Task: estimate the r2SCAN ΔSCF on r2SCAN+rVV10 geometries result for a surface Rh atom (bonded to 9 Rh, and to F of the adsorbate; 0.1 Å above the adsorbate-free surface's top heavy atom; one of 3 alike) beside intact adsorbed TiF4 on bare Rh(111) (coverage 1.01 per nm²) (remark: its lab check passed, but had no case like this).
Answer: Rh 3d5/2 BE (vs. EF, one-point calibration to experiment) 306.97 eV, Rh 3d5/2 chemical shift referenced to the substrate's own Rh 3d5/2 line -0.25 eV, Rh 3d5/2 XPS shift due to initial-state effects, measured from the substrate's own peak -0.28 eV and ΔBE_final(Rh 3d5/2) vs. substrate peak 0.03 eV